Computed values

Crystal & Space group & Functional & Shear modulus G [GPa] & E-modulus [GPa] \\
\hline
WMn$_{2}$Ni$_{9}$ & P4/mmm, no. 123 & r²SCAN & 106 & 272 \\
GdNiC2 & Amm2 & r²SCAN & 100 & 249 \\